First-principles data

r²SCAN+rVV10 run on free-standing (110) slab of monoclinic (P21/c) HfO2 with 8 cation layers, with 2 H2O taken up on each face per 38 Å² cell (remark: not checked against measurements) finished: ECoN in cation layer 1 from the surface (mean of both sides) = 6.4, ECoN in cation layer 2 from the surface (mean of both sides) = 6.9, ECoN in cation layer 3 from the surface (mean of both sides) = 6.7, ECoN in cation layer 4 from the surface (mean of both sides) = 6.75
r²SCAN+rVV10 run on freestanding (100)-oriented rutile TiO2 (P42/mnm) film 2 cation layers thick, bare (remark: not checked against measurements; the film left that phase as it relaxed, and what it became depends on the search) finished: ECoN in cation layer 1 from the surface (mean of both sides) = 4.1
r²SCAN+rVV10 run on T-phase (P42/nmc) ZrO2 (001) film with 6 layers of metal ions and vacuum on both sides, indexed on a 3.6 × 3.6 × 5.2 Å cell, with 1 H2O taken up on each face per 26 Å² cell (remark: not checked against measurements; the film left that phase as it relaxed, and what it became depends on the search) finished: ECoN in cation layer 1 from the surface (mean of both sides) = 6.1, ECoN in cation layer 2 from the surface (mean of both sides) = 6.6, ECoN in cation layer 3 from the surface (mean of both sides) = 6.7
r²SCAN+rVV10 run on freestanding (100)-oriented rutile SnO2 (P42/mnm) film 6 cation layers thick, at -2% biaxial strain, bare (remark: not checked against measurements) finished: ECoN in cation layer 1 from the surface (mean of both sides) = 4.9, ECoN in cation layer 2 from the surface (mean of both sides) = 6.0, ECoN in cation layer 3 from the surface (mean of both sides) = 6.0